First-principles data

HSE06 run on diamond-cubic Ge in Fd-3m, In on Ge's site next to a vacancy of Ge, at the measured lattice, charge -2, spin 1/2, about C2h symmetry, nucleus: Ge with 3 Ge at 2.45 to 2.50 Å and 1 In at 2.86 Å, with the most spin, mean of 4 alike (remark: probably depends on the cell's size; sensitive to the k-mesh; the isotropic part lacks core polarization) finished: isotropic ⁷³Ge hyperfine constant = -57.3 MHz, anisotropic ⁷³Ge hyperfine coupling constant b (A∥ = a + 2b) = -5.36 MHz
HSE06 run on alpha-quartz GeO2 in P3121, Ti on Ge's site, charge +1, spin 1/2, about C1 symmetry, nucleus: Ge with 4 O at 1.73 to 1.76 Å, 4.36 Å from the atom with the most spin (remark: a lower, rearranged state exists; the isotropic part lacks core polarization) finished: isotropic ⁷³Ge hyperfine constant = 0.83 MHz, anisotropic ⁷³Ge hyperfine coupling constant b (A∥ = a + 2b) = -0.02 MHz
DD-PBE0 on HSE06 geometries run on zinc-blende SiGe in F4̄3m, Ag_Si center, an ordered alloy, charge 0, spin 1/2, about Cs symmetry, nucleus: Ge with 3 Si at 2.35 to 2.40 Å and 1 Ag at 2.51 Å, 4.02 Å from the atom with the most spin (remark: not the lowest state that a search found; not HSE06's ground state; may be spin-contaminated; sensitive to the k-mesh; rough, as it's sensitive to the k-mesh; the isotropic part lacks core polarization) finished: isotropic ⁷³Ge hyperfine constant = 34.8 MHz, anisotropic ⁷³Ge hyperfine coupling constant b (A∥ = a + 2b) = 9.61 MHz